First-principles data

We ran DFT (r2SCAN) on ordered RbMg0.5Zn0.5AuTe2 (C222, orthorhombic) and found that its enthalpy of formation is -0.78 eV/atom.
When an ordered In0.5Ga0.5P0.75As0.25(010) slab (Cm, monoclinic) (8.1 Å slab) is calculated with HISS, the computed band gap is 2.52 eV.
We ran DFT (PBEsol) on neutral antisite Ta on the Se sublattice in Ta3In2Se6 (C2, monoclinic) (calculated in a cell of 33 atoms) and found that its density of states within about 0.4 eV of the Fermi energy is 0.313 states/eV per atom.
When a neutral B interstitial defect in Ru2CuAl3 (P4/nmm, tetragonal) (calculated in a cell of 24 atoms) is calculated with OFR2, the density of states within about 0.4 eV of the Fermi energy is 0.359 states/eV per atom.